Task: estimate the HSE06 ΔSCF on r²SCAN+rVV10 geometries result for a W atom (in a molecule with no bond to the surface; bonded to 4 N) of intact adsorbed W(NtBu)2(NMe2)2 on (101)-oriented α-cristobalite SiO2 with surface concentrations of 2.4 × 10¹⁴ OSi(CH3)3/cm² and 2.4 × 10¹⁴ OH/cm² (coverage 0.61 per nm²) (remark: not checked against measurements; one of several forms of this termination; less sure for a transition metal in a compound).
Answer: core-level W 4f7/2 binding-energy shift (relative to W bonded to 4 N in gaseous W(NtBu)2(NMe2)2) -0.65 eV

Q: What does r²SCAN ΔSCF on r²SCAN+rVV10 geometries give for a W atom (bonded to 5 Cl, and to 3 Rh of the surface) of intact adsorbed WCl5 on adsorbate-free Rh(111) (coverage 1.01 per nm²) (remark: not checked against measurements; includes a rearrangement of the slab; may be in another magnetic state; at best metastable, as a reacted form is lower; less sure for a transition metal in a compound)?
A: The XPS chemical shift of W 4f7/2 vs. W bonded to 6 F in WF6(g) (adsorbate-free surface work function added) is -8.53 eV, the initial-state W 4f7/2 binding energy shift (vs. W bound to 6 F in gaseous WF6, work function of the adsorbate-free surface added) is -3.75 eV and the final-state (FS) term of the W 4f7/2 CLS (ref. W bound to 6 F in WF6 gas, adsorbate-free surface WF added) is -4.78 eV.

Q: What does PBEsol ΔSCF on r²SCAN+rVV10 geometries give for a W atom (in Cl3OW; bonded to O and 3 Cl, and to 2 Mo of the surface) of reacted WOCl4 (split into Cl3OW (on Mo) and Cl (on Mo)) on bare Mo(110) (coverage 0.89 per nm²) (remark: not checked against measurements; other products may be lower; less sure for a transition metal in a compound)?
A: The vacuum-referenced W 4f7/2 BE shift (WF of the adsorbate-free surface added) from W coordinated to O and 4 Cl in WOCl4 vapor is -5.69 eV.

Q: What does PBEsol ΔSCF on r²SCAN+rVV10 geometries give for a surface W atom (bonded to 10 W, and to 2 C and Ru of the adsorbate; 0.1 Å above the adsorbate-free surface's top heavy atom) beside intact adsorbed RuCp2 on adsorbate-free W(110) (coverage 0.88 per nm²) (remark: its lab check passed, but had no case like this; partly dissociated, with a bond stretched by over 18%)?
A: The XPS chemical shift of W 4f7/2 from the substrate component is -0.01 eV.

Q: What does HSE06 ΔSCF on r²SCAN+rVV10 geometries give for a W atom (in F5W; bonded to 5 F, and to O of the surface) of the adsorbed product of the step O-H* + WF6 → O-WF5* + HF on amorphous Al2O3 with 7.2 OH groups/nm² (coverage 0.90 per nm²) (remark: not checked against measurements; one small patch, and a learned potential made the glass; the surface is metastable, as it has a lower form; the product may have lower forms; less sure, as electrons probably drifted into a level that the hole pulls down; less sure for a transition metal in a compound)?
A: The W 4f7/2 XPS peak shift in binding energy, referenced to W with 6 bonded F neighbours in WF6 vapour is -3.23 eV.

Task: estimate the r²SCAN ΔSCF on r²SCAN+rVV10 geometries result for a W atom (in Cl3W; bonded to 3 Cl, and to 4 Ta of the surface) of the adsorbed product of the step WCl4* → WCl3* + Cl* (earlier: WCl5 dissociates at its bond to Cl) on adsorbate-free Ta(110) (coverage 0.81 per nm²) (remark: not checked against measurements; the product may have lower forms; less sure for a transition metal in a compound).
Answer: XPS chemical shift of W 4f7/2 vs. W bonded to 6 F in WF6(g) (adsorbate-free surface work function added) -10.19 eV, initial-state W 4f7/2 binding energy shift (vs. W bound to 6 F in gaseous WF6, work function of the adsorbate-free surface added) -5.83 eV and final-state (FS) term of the W 4f7/2 CLS (ref. W bound to 6 F in WF6 gas, adsorbate-free surface WF added) -4.36 eV